DFT results

According to r2SCAN, Y2O5PF (Cc) has a volumetric mass density of 4.91 g/cm^3 and an atomization energy per atom of 6.49 eV atom⁻¹. According to r2SCAN, Ga6Fe6Nb (P6/mmm) has a volumetric mass density of 7.92 g/cm^3, an E_compound − E_competing phases of 24 meV per atom, an atomization energy per atom of 4.13 eV atom⁻¹ and a density of states at the Fermi level of 0.56 per eV per atom. According to r2SCAN, BePd2Zr (Fm-3m) has a volumetric mass density of 8.41 g/cm^3 and a density of states at the Fermi level of 0.56 per eV per atom. According to r2SCAN, Tl2MgF6 (Imma) has a V/N of 17.6 Å³/atom.